DFT results

tetragonal Al2AsSb [P-4m2, No. 115], neutral Sb vacancy defect (Vac_Sb), 32 atoms per supercell, pure elements as reference by RPBE (remark: doubtful: it includes the strain energy of another functional's geometry) => defect formation energy 2.16 eV
trigonal InGaNAs(11-20) surface [P3m1, No. 156], thickness t = 3.7 Å by optB86b-vdW => calculated min. direct gap 1.772 eV